Simulation summary

Calculations on O6 Pd3 Sr1 (Cmmm) with r2SCAN+rVV10 yield a calculated density of 6.96 g/cm³, an energy relative to competing phases of -7 meV/atom and an energy of cohesion of 4.36 eV per atom.
Measurements on TaSe2 (P-6m2) find a density of 8.665 g/cm³ (4Ha). With r2SCAN+rVV10, we obtain for 4H(a)-TaSe2 a calculated density of 8.42 g/cm³, an energy relative to competing phases of -68 meV/atom and a N(EF) of 0.45 per eV per atom.
With r²SCAN, we obtain for Al1 N2 Zr4 (P63/mmc) a calculated density of 6.07 g/cm³, an energy relative to competing phases of 80 meV/atom, an energy of cohesion of 6.39 eV per atom and a N(EF) of 0.57 per eV per atom.
Experimentally, BeF2 (amorphous) has a density of 1.986 g/cm³ (298 K). Calculations on α-quartz-type BeF2 with r2SCAN+U yield a calculated density of 2.40 g/cm³ and an energy relative to competing phases of -2038 meV/atom.
Calculations on As4 Ca3 Ni4 (Immm) with r²SCAN yield a calculated density of 5.95 g/cm³, an energy relative to competing phases of 63 meV/atom, an energy of cohesion of 4.07 eV per atom and a N(EF) of 0.54 per eV per atom.
Calculations on Nb1 O4 Ru1 (Cmmm) with r²SCAN yield a calculated density of 6.33 g/cm³, an energy relative to competing phases of 97 meV/atom, an energy of cohesion of 6.05 eV per atom and a N(EF) of 0.30 per eV per atom.
Calculations on Mn5 O12 V4 (C2/c) with r2SCAN+U yield a calculated density of 4.70 g/cm³ and an energy relative to competing phases of 13 meV/atom.
With r²SCAN, we obtain for Ac4Ir6O19 (I23) a calculated density of 10.11 g/cm³, an energy relative to competing phases of -15 meV/atom and an energy of cohesion of 5.75 eV per atom.